compound; case; method; remark; result
Ru(0001)-(2×2) with 0.25 ML of O in hcp sites; O atom (bonded to 3 Ru of the surface) of reacted O3 (split into O (on Ru) and O2 (on Ru)), adsorption density 0.99 nm⁻²; RPBE ΔSCF on r2SCAN+rVV10 geometries; "not checked against measurements; other products may be lower"; O 1s binding energy shift relative to O bonded to O in gas-phase O3, after adding the work function of the adsorbate-free surface -6.42 eV
amorphous SiO2 with one OH group to six Si (modelled as Si36O75H6); one Ne atom, at one cell's lowest site, centred 3.15 Å from the nearest atom of the undisturbed glass, closest contact Ne to O 3.15 Å; r2SCAN on r2SCAN+rVV10 geometries; "not checked against measurements; the glass is a bond-switching model"; gas insertion energy E_ins (w.r.t. the free gas, negative for binding) -0.08 eV